formula & symmetry & functional & result \\
\hline
MgHfN₂ & R3̄m, rhombohedral & PBEsol, Reuss's bound at 300 K & Reuss bulk modulus at 300 K by PBEsol 183 GPa \\
AgP₈I & Pm, monoclinic & DFT-r2SCAN & mean mass of the heavier carrier 0.37 mₑ \\
rubidium bromate & R3m, rhombohedral & DFT-HSE06 & calculated band gap 5.2 eV \\
Rb₂ZnO₂ & I4/mmm, tetragonal & r²SCAN+rVV10 with independent particles and HSE06's gap, at long wavelengths & long-wave birefringence by independent particles 0.180; long-wave refractive index by independent particles 1.70 \\
AsP7 & Cm & DFT-HSE06 & calculated band gap 0.1 eV \\
Li2PtSi & F-43m & phonons alone in r²SCAN, at 300 K & mean free path of electrons at 300 K in r2SCAN 8.6 nm \\
LaPdPt₂Au₂ & Cmmm, orthorhombic & DFT-r2SCAN & calculated band gap 0.0 eV \\
MgB₁₂C₂ & Pm, monoclinic & DFT-r2SCAN & volume 8 Å³ per atom \\